Computed values

ωB97M-V/SMD//B3LYP-D4 run on the first intermediate in the aqueous cleavage of the Ge-O bond of Ge(OH)-OGeOH (a cluster model of GeO) by H3PO4, 3 further explicit waters, etchant at 1 mol/L, associative path; at this point: adduct finished: Wiberg bond order (WBO) of the germanium–oxygen bond to the leaving group = 0.69, central Ge atomic charge (IAO) = 0.87 e, partial charge on the leaving oxygen from intrinsic atomic orbital analysis = -0.89 e
DD-PBE0 on r²SCAN geometries run on an extra Co atom in amorphous Si4O5N2, Fermi level at mid-gap (remark: not checked against measurements; a learned potential made the glass) finished: most stable charge state = 1 e
RPBE//rev-vdW-DF2 run on PH2/CoSi2(110) with mixed Co/Si termination (remark: the same calculation in rev-vdW-DF2 missed its lab check) finished: formation energy w.r.t. PH3(g) + H2(g) = -0.73 eV
PBEsol ΔSCF on HSE06 geometries run on a-HfO2 on a-InGaZn4O7, O atom (bonded to 1 Ga at 1.85 Å, 2 Zn at 1.91 to 2.08 Å and 1 In at 2.40 Å; 2.4 Å from the defect's centre; 3.5 Å into the amorphous InGaZn4O7 from the interface) at an O vacancy (charge +2; 2.7 Å into the amorphous InGaZn4O7 from the interface) in a stack (remark: atoms' shifts narrowly missed their lab check; one small model of the interface; includes a wider rearrangement of the stack) finished: O 1s binding energy shift with respect to the same atom without the defect = 0.25 eV, O 1s initial-state shift referenced to the same atom without the defect = 0.26 eV, final-state component of the O 1s CLS vs. the same atom in the defect-free cell = -0.01 eV
DFT (PBEsol) run on Ca/Hf co-substituted wurtzite Al0.67Sc0.33N with cation-site fractions of 4.17% Ca and 4.17% Hf, relaxed lattice parameters and positions (zero stress), one Al28Sc16Hf2Ca2N48 SQS, no configurational averaging finished: static dielectric tensor component ε11 = ε22 at constant strain (3 ∥ c) = 10.37, low-frequency dielectric constant for E ∥ c, clamped cell = 14.68
r2SCAN meta-GGA run on interfacial Fe at coincident Cu(111)/Ru(0001), 1 solute per 0.72 nm², 13:12 surface unit cell match, twist angle 16.1°, Ru strain -2.7% and -2.7% (remark: not checked against measurements; an idealized interface, with no sites tried inside the Ru; the conductor would break within itself first) finished: solute free-surface segregation energy, Cu fracture surface vs bulk Cu substitutional site (negative if favourable) = -0.06 eV
r²SCAN+rVV10 run on hydroxyl-terminated α-Al2O3(0001), 15.3 bridging OH per nm², reaction Fe(CO)5 → Fe(CO)4* + CO (neutral ligand's displacement), 1.37 nm² slab cell finished: ZPE correction to the activation barrier, relative to the adsorbed state = -0.08 eV, ΔE_ZPE of the TS with respect to the separated reactants = -0.06 eV, zero-point energy correction to the adsorption energy before reaction = 0.02 eV, zero-point correction to ΔE_rxn, from the separated reactants to the separated products = -0.08 eV
harmonic transition-state theory on optB88-vdW//rev-vdW-DF2 run on reaction Si3H8* → SiH3SiH2SiH2* + H* on Si-terminated PtSi(011) (axes b < a < c) precovered with 3.8 CH3 per nm², simulation cell of 1.58 nm² in the surface plane (remark: the same calculation in rev-vdW-DF2 missed its lab check on clean surfaces' barriers) finished: log10 of the forward rate coefficient in s⁻¹ at 200 °C = 6.7, log10 of the forward rate coefficient in s⁻¹ at 300 °C = 7.5, log10 of the forward rate coefficient in s⁻¹ at 400 °C = 8.1, log10 of the site-normalized backward rate constant in s⁻¹ at unit coverages, 300 °C = -2.5
HSE06 hybrid DFT run on gallium arsenide, complex of an interstitial lithium atom and a gallium antisite on the arsenic site, most favourable atomic arrangement for each defect charge (remark: the spin is unsure) finished: lowest principal value of the defect elastic dipole, q = +1, Fermi energy at the valence-band maximum (expansion positive) = 1.6 eV, middle principal elastic dipole moment at charge +1, Fermi level at VBM (sign convention: positive expands the crystal) = 9.4 eV, maximum eigenvalue of the elastic dipole tensor Pij for q = +1 and EF = E_VBM (positive = expansive) = 10.9 eV
PBEsol ΔSCF on r²SCAN+rVV10 geometries run on clean β-Ga2O3(010) surface, surface Ga atom (bonded to 3 O, and to Mo of the adsorbate; level with the adsorbate-free surface's top heavy atom) beside intact adsorbed Mo(CO)6, adsorbate coverage of 0.73 per nm² (remark: its lab check passed, but had no case like this; the surface is metastable, as it has a lower form; its calibration, in a metal, may not carry over) finished: Ga 2p3/2 BE (vs. E_vac of the adsorbate-free surface, one-point calibration to experiment) = 1123.67 eV
harmonic transition-state theory on RPBE//rev-vdW-DF2 run on reaction Al(hfac)(CH3)2* → Al(CH3)2* + hfac* on Al/Cu-terminated θ-CuAl2(101), hfac: hexafluoroacetylacetonate (remark: no saddle, and the path may rise further; the reactant is unbound in this method, so this means little) finished: log10 of the forward rate coefficient in s⁻¹ at 200 °C = 7.7, log10 of the forward rate coefficient in s⁻¹ at 300 °C = 9.1, log10 of the forward rate coefficient in s⁻¹ at 400 °C = 10.1
r²SCAN+rVV10 run on polar orthorhombic (Pca21) Hf0.5Zr0.5O2 with Al on 12.5% of the cation sites and W on 6.25% of the cation sites, stress-free, one quasi-random Hf13Zr13Al4W2O64 cell, uniform polarization reversal with the polar and spacer layers swapping roles (remark: this method missed its lab check; another path to the same state is lower; real films switch at far lower fields) finished: intrinsic coercive field for forward switching, from the steepest slope of the energy path = 4.2 MV/cm, intrinsic Ec from the steepest slope of the path (backward) = 7.9 MV/cm
HSE06 hybrid DFT run on α-quartz silica, complex of zirconium replacing silicon and zirconium replacing silicon, charge +1, spin 1/2, about C1 symmetry, nucleus: Si with 4 O at 1.60 to 1.62 Å, 3.26 Å from the atom with the most spin finished: Voronoi atomic spin population ρ = 0.000 electrons
DD-RSH-CAM run on rhombohedral lanthanum aluminate [R-3c, no. 167], interstitial fluorine atom (remark: a lower state may be missing; this method missed its lab check) finished: q_max (stable charge states) = 1 e, q_min (lowest stable charge state) = -1 e
PBEsol on HSE06 geometries run on 4H-silicon carbide, complex of a carbon vacancy and gallium replacing silicon, 4H polytype, charge 0, spin 1/2, on the hexagonal site of Si and the quasi-cubic site of C, about Cs symmetry, nucleus: Si with 3 C at 1.87 to 1.91 Å, 3.19 Å from the atom with the most spin, mean of 2 alike finished: Voronoi atomic spin population ρ = 0.099 electrons
r²SCAN+rVV10 run on 2×1-reconstructed clean Ge(001), reaction NH3(g) → NH2* + H* (dissociative adsorption; NH2 goes to the Ge atom and H to the Sn atom) at neighbouring atoms of two dimers in one row (bare Ge and bare Sn), 2.56 nm² slab cell (remark: not checked against measurements) finished: adsorption energy before reaction (negative if bound) = -1.21 eV, reaction energy relative to the separated reactants = -0.42 eV
ωB97M-V/SMD//B3LYP-D4 run on aqueous NbO(OH)2-ONbO(OH)2 + OH⁻ reaction (Nb–O cleavage, Nb2O5 cluster model), extra explicit H2O: 3, etchant: 1 mol/L, reaction type: hydrolysis (remark: this method missed its lab check; rough, as its top isn't a saddle; the metal has fewer neighbors than in many solids, so may react far more easily than its film; the metal may hold too few waters; ωB97M-V's barriers on metals are below measured ones; forms with a further bridge, which can be much lower, were left out) finished: effective activation Gibbs energy at 25 °C (maximum rise above the lowest preceding minimum, reactants included) = 24.9 kJ/mol, log₁₀(k_TST/s⁻¹) per bond (25 °C, [etchant] = 1 M) = 8.4
RPBE on rescaled r²SCAN geometries run on tantalum nitride [P-62m, no. 189], interstitial carbon atom, most stable configuration, C chemical potential from CH4 (reactant) and H2 (product) (remark: not checked against measurements; the lowest interstitial has a host atom off its site, which may take a high barrier to reach; in the undisturbed crystal it would dissolve less, bind to vacancies much more strongly and perhaps move faster) finished: energy of solution ΔE_sol (ZPE not included) = 3.29 eV, solution energy E_sol with r²SCAN ZPE = 2.77 eV
r2SCAN meta-GGA run on regular Si-O bond near the interface of HfO2 on Si(001), 0.4 Å into the Si from interface 1, the upper (001) face of Si against HfO2, total charge 0, reaction: among the atoms of Si-O + HF, a step that breaks Si-O, Hf-O, O-Hf, O-H, Hf-F, Hf-O, O-Hf, Hf-O and Hf-F and forms Si-F, O-H, O-Hf, O-Hf, Hf-O, Hf-O and O-Hf (remark: one path at one site in one model; a more direct path may be much lower; may include a change elsewhere in the stack; not checked against measurements) finished: transition-state energy relative to the isolated neutral site and gas-phase HF = 1.69 eV
DD-RSH-CAM run on YAG (YAG) [Ia-3d, no. 230], phosphorus replacing oxygen (remark: an unsure finite-size correction; the host's gap may be too wide; this method missed its lab check) finished: (7+/5+) level relative to the valence band maximum = 2.52 eV, (7+/5+) level's depth below the conduction band minimum = 5.56 eV
LAK on r²SCAN geometries run on BN in the cubic F-43m structure with 1.56% of the B atoms replaced by C (1.3×10²¹ cm⁻³), periodic dopant array, charge state q = 0, cell fixed to the undoped r2SCAN lattice, local symmetry 3m, no SOC (remark: not checked against measurements) finished: doping-induced energy shift of the lowest VBM sublevel, minority spin = -0.410 eV, spectral weight of the lowest VBM-derived level (minority spin) = 14 %, minority-spin VB edge shift (doped − undoped), second-lowest split level = -0.026 eV, share of the valence-band-edge spectral weight in its second-lowest split component (minority spin) = 66 %, shift of the third-lowest sublevel of the split valence band maximum upon doping, minority-spin channel = 0.434 eV, spectral weight fraction of the third-lowest component of the split valence band edge, minority spin = 19 %
DFT (PBEsol) run on aluminum nitride [P63mc, no. 186], ordered B-for-Al substitution (1 per 8 Al sites), wurtzite, charge-neutral Al7BN8 supercell, space group P3m1, uniaxial tension along [0001], other stress components relaxed (remark: the structure may change to another form before the highest stress) finished: tensile stress (true) at 12.8% extension = 24.3 GPa, tensile stress (true) at 15.3% extension = 27.0 GPa, tensile stress (true) at 17.8% extension = 30.9 GPa, tensile stress (true) at 20.3% extension = 33.2 GPa, tensile stress (true) at 21.2% extension = 33.2 GPa
harmonic transition-state theory on RPBE//rev-vdW-DF2 run on the reaction SiF3CH3* → SiF2CH3* + F* on Mo/Si-terminated tetragonal MoSi2(110) (remark: DFT didn't follow the whole path) finished: log10 of the site-normalized backward rate constant in s⁻¹ at unit coverages, 300 °C = 4.7, log10 of the reactive sticking probability at 300 °C = -13.3
r2SCAN meta-GGA run on a-In-Ga-O (cation ratio In:Ga = 1:5), In atom (bonded to 5 O; 3.84 Å from the defect) at an O vacancy (charge +2; the missing O was bonded to 3 Ga; nearest metals Ga at 1.7 Å, Ga at 2.1 Å, Ga at 2.2 Å, Ga at 2.5 Å and Ga at 3.3 Å) (remark: not checked against measurements; a learned potential made the glass; without the cell's charged background, about 0.2 eV higher per unit of positive charge; with the core hole its sign may differ) finished: initial-state In 1s core-level binding energy shift relative to the In average in the defect-free film = 0.27 eV, In 1s binding energy shift without final-state effects, relative to the same atom in the absence of the defect = -0.05 eV